Within r2SCAN, an O atom (bonded to 4 In; 2.83 Å from the defect) at interstitial H (charge -1; as H on metal; nearest metals In at 1.9 Å, In at 2.0 Å, In at 2.9 Å, In at 3.1 Å and In at 3.3 Å) in amorphous In-Zn mixed oxide with a molar In-to-Zn ratio of 5:1 (remark: such values missed their lab check; a learned potential made the glass; usually not the lowest form at this charge; includes a lasting rearrangement of the glass) is found to have a ¹⁷O NMR quadrupolar coupling parameter C_Q of -2.12 MHz and an asymmetry parameter η of the electric field gradient tensor of 0.68.

Within r2SCAN-D4//ωB97X-D3(BJ), gaseous SnF(hmds) (name: (bis(trimethylsilyl)amido)fluorotin) (remark: not checked against measurements) is found to have a vertical ionisation energy (VIE) of 8.36 eV, a first adiabatic ionization energy of 7.79 eV, a vertical electron affinity (VEA) of 0.77 eV, an adiabatic electron affinity of 1.14 eV and an E(neutral) − E(anion) at the anion's equilibrium geometry of 1.50 eV.

Within DD-r2SCAN, the germanium–sulfur complex (Ge_Al–S_N) in AlN (in its lowest form at each charge) (remark: not checked against measurements) is found to have an ε(0/-) − E_v of 5.82 eV, a pressure coefficient of the energy separation from the VBM up to the (0/-1) level of 29 meV/GPa and a ∂(E_CBM − ε(0/-1))/∂P of 15 meV/GPa.

The etch step XeF2(g) → F (held as an anion, near the surface but with no covalent bond to it) + F (on 3 Mo) + Xe (near the surface, with no covalent bond to it) (XeF2 breaking its Xe-F bond) on single-layer MoS2 with 1 of every 16 top-layer S atoms removed (1.40 nm² cell) was studied in r2SCAN+rVV10, where its ΔE_ZPE for forming the product from the separated reactants equals -0.01 eV.